Compound; Space group; Method; net magnetic moment μ [μB per atom]
triclinic Y4GaN5; P1; r²SCAN; 0.00
HfSi2N4; Cmce; r²SCAN; 0.00
triclinic CoMo2F12; P-1; r2SCAN+U+rVV10; 0.07
trigonal BaSb2O6; P-31m; r2SCAN+rVV10; 0.00